{"formula": "CoPd3Bi8", "sg": "No. 10", "case": "(110) face, nonmagnetic calculation", "xc": "r²SCAN+rVV10", "surface energy σ [J m⁻²]": 0.69}
{"formula": "BiCo2O6", "sg": "No. 162", "xc": "HSE06", "remark": "the magnetic order is undecided", "maximum local magnetic moment [μB]": 0.94, "saturation magnetisation μ_0M_s [T]": 0.00, "energy of the lowest non-ferromagnetic order relative to the ferromagnetic state [meV per magnetic atom]": 0.0}